Calculations on Cr4SnSe8 in No. 216 (for T = 300 K) with r2SCAN meta-GGA yield a phonon frequency at which cumulative κ_lat reaches 50% of the total of 38 1/cm and a phonon frequency at which cumulative κ_lat reaches 90% of the total of 77 1/cm. Calculations on ThHTeI in No. 160 (for T = 300 K) with r²SCAN+rVV10 yield a phonon frequency at which cumulative κ_lat reaches 50% of the total of 38 1/cm and a phonon frequency at which cumulative κ_lat reaches 90% of the total of 84 1/cm. Calculations on ZnSeF in No. 5 (for T = 300 K) with r2SCAN meta-GGA yield a phonon frequency at which cumulative κ_lat reaches 50% of the total of 31 1/cm and a phonon frequency at which cumulative κ_lat reaches 90% of the total of 72 1/cm. Calculations on MnSc2Se2S2 in No. 8 (for T = 600 K) with r2SCAN meta-GGA yield a phonon frequency at which cumulative κ_lat reaches 50% of the total of 55 1/cm and a phonon frequency at which cumulative κ_lat reaches 90% of the total of 175 1/cm.